DFT results

HfNi (Pnma), (211) face, spin polarisation off by DFT (r2SCAN) → surface energy 2.08 J/m^2
Li4Ag9Te2 (P-3), (0001) surface by DFT (r2SCAN) → surface energy 0.19 J/m^2
VCoB$_3$ (Cmcm), (131) face, spin polarisation off by DFT-PBEsol → surface energy 2.71 J/m^2
Ag$_7$CuP$_8$N$_{16}$ (P-4), (101) face by DFT (r2SCAN) → surface energy 1.60 J/m^2
Sm$_2$FeRh$_5$B$_2$ (P4/mbm), (201) face by DFT (r2SCAN) → surface energy 1.52 J/m^2
rhombohedral PbZrO$_3$ (R3c), (01-15) face by DFT (r2SCAN) → surface energy 1.12 J/m^2
BaAuSb (P6$_3$/mmc), (10-12) face by DFT (r2SCAN) → surface energy 0.58 J/m^2
Sc$_5$Hg$_2$B$_8$ (R-3m), (0001) face by DFT (r2SCAN) → surface energy 0.71 J/m^2
Ta4SiC3 (P63/mmc), (10-11) surface by DFT (r2SCAN) → surface energy 2.22 J/m^2
WPt$_3$ (C2/m), (001) face by DFT (r2SCAN) → surface energy 2.41 J/m^2
Zn$_4$InAsSe$_4$ (R3m), (11-20) face by r2SCAN+rVV10 → surface energy 0.53 J/m^2
BaSiH$_4$ (Pnma), (100) face by DFT (r2SCAN) → surface energy 0.12 J/m^2
CuTaS$_3$ (Pnma), (103) face by DFT (r2SCAN) → surface energy 0.27 J/m^2
Li$_2$C$_2$ (Cmce), (221) face by DFT (r2SCAN) → surface energy 0.48 J/m^2
LuRhO$_3$ perovskite, (001) face by DFT (r2SCAN) → surface energy 1.89 J/m^2
zinc-blende AlAs, (110) face by DFT (r2SCAN) → surface energy 0.86 J/m^2
ZrW$_2$B$_3$ (Cmcm), (131) face by DFT (r2SCAN) → surface energy 2.91 J/m^2
V$_3$Ni$_2$Si (Fd-3m), (111) face, spin polarisation off by DFT-PBEsol → surface energy 2.61 J/m^2
Zr$_3$SiO$_8$ (I-42m), (112) face by DFT (r2SCAN) → surface energy 1.54 J/m^2
SrW$_6$O$_{12}$ (R-3), (3-1-24) face by DFT (r2SCAN) → surface energy 1.05 J/m^2
La$_2$BiO$_2$ (Cmce), (311) face by DFT (r2SCAN) → surface energy 0.76 J/m^2
CdNiGe$_2$O$_6$ (C2/c), (010) face by DFT (r2SCAN) → surface energy 0.82 J/m^2
HgRhSiO$_4$(OH) (Pnma), (101) face by DFT-PBEsol → surface energy 0.89 J/m^2
Co$_2$O$_3$ (C2/m), (100) face by r2SCAN+U → surface energy 1.05 J/m^2